First-principles data

* LiNbO3-type PbNiO3: HSE06 hybrid DFT calculated least direct gap 1.34 eV, density 8.89 g/cm³, energy above competing phases -4 meV/atom
* BaSc8As4Se6 (space group P21/m): r2SCAN meta-GGA formation energy -1.86 eV per atom
* SrMnGe (space group P4/nmm): HSE06 hybrid DFT calculated band gap 0.26 eV
* Cd2SiTe4 (space group I-4): HSE06+D3 magnetic moment 0.00 μB per atom
* Cd(OH)Cl (space group P63mc), gap: G0W0, wavelength: 589, thickness: 500: r²SCAN+rVV10 calculated Kane energy of the transition across the least direct gap 0.00 eV
* YNiSn (space group Pnma), (101) facet: r2SCAN meta-GGA (remark: on (101), with the saddle 0.48 eV below the gas) barrier to splitting gaseous NH3 in r2SCAN 0.00 eV
* KNiIO6 (space group P312): r²SCAN+U calculated band gap 2.02 eV
* Hf3Ti3N5 (space group Cm): r2SCAN meta-GGA formation energy -1.76 eV per atom
* Ba5P3 (space group Cmcm): r²SCAN+rVV10 bulk modulus 23 GPa
* La47MgNi15N (space group Cm): r2SCAN meta-GGA volume 30.2 Å³ per atom
* Sn3Ta2O8 (space group C2/c), N_O defect: the study of a defect (r²SCAN+rVV10, against HSE06's band edges, with one trapped carrier's self-interaction removed) defect's formation energy in mid-gap, under the growth that favours it 2.00 eV
* ThTiN2 (space group Pnma): r2SCAN meta-GGA shear modulus 128 GPa, Young's modulus 320 GPa
* B3SeS2 (space group C2/m): HSE06 hybrid DFT magnetic moment 0.00 μB per atom
* LaAg2AlS4 (space group I222): r2SCAN meta-GGA shear modulus 17 GPa, Young's modulus 48 GPa
* SrFeO4 (space group I41/amd): HSE06 hybrid DFT calculated least direct gap 3.23 eV
* La3O2(O2)3 (space group Cm): r2SCAN meta-GGA (remark: the magnetic order is undecided) largest atomic moment 0.32 μB, magnetisation 0.07 T, lead of parallel spins over the best other order 0.0 meV per magnetic atom
* BaSrHf2O6 (space group Fm-3m): r2SCAN meta-GGA magnetic moment 0.00 μB per atom
* Zr3Si21N32 (space group P-6): r2SCAN meta-GGA bulk modulus 213 GPa
* Na3Zn4InF12 (space group Pmc21): r²SCAN+rVV10 bulk modulus 76 GPa
* Ca4Cd3ZnHf8O24 (space group P-1): r2SCAN meta-GGA shear modulus 57 GPa, Young's modulus 151 GPa
* Bi2Ge2S5 (space group P-3m1): r²SCAN+rVV10 formation energy -0.30 eV per atom
* Ca8Ni15O20(PO6)(O2)7 (space group Pm): r²SCAN+U shear modulus 34 GPa, Young's modulus 92 GPa
* Ca2Cd2ZrSi3O12 (space group I41/acd): r2SCAN meta-GGA magnetic moment 0.00 μB per atom
* η-carbide-type Hf4Co2N: r2SCAN meta-GGA largest atomic moment 1.07 μB, magnetisation 0.00 T, size of the spin polarisation at Fermi level 0.00 %, lead of parallel spins over the best other order -24 meV per magnetic atom
* SrLa8Zr7N16 (space group P-1), (11-3) facet: r2SCAN meta-GGA surface energy 0.87 J/m²
* BaPtAs2 (space group Cmcm): r2SCAN meta-GGA bulk modulus 79 GPa
* Co3RuPd2 (space group P4mm): r2SCAN meta-GGA volume 12.9 Å³ per atom
* KNbTe2 (space group P63/mmc): r2SCAN meta-GGA bulk modulus 47 GPa
* Ta2Nb2Pb2C3 (space group P-3m1): r2SCAN meta-GGA volume 16.4 Å³ per atom
* P3O6N (space group P-62c): r2SCAN meta-GGA density 2.97 g/cm³, energy above competing phases 106 meV/atom, cohesive energy 4.94 eV/atom
* Ta2NiAl3 (space group R-3m): r2SCAN meta-GGA shear modulus 133 GPa, Young's modulus 321 GPa
* LiMg11Zn4Te16 (space group I-42m): r2SCAN meta-GGA volume 32.3 Å³ per atom